clean (110) surface of InP, reaction N2H4 → NHNH2* + H* (dissociative adsorption), 1.47 nm² cell by r2SCAN+rVV10 => transition-state interatomic distance of the H–P bond made in the reaction 1.54 Å, transition-state interatomic distance of the N–In bond made in the reaction 2.28 Å, d(H–N) at the TS (bond cleaved) 1.65 Å, lower bound on the imaginary frequency of the transition state 882 cm^-1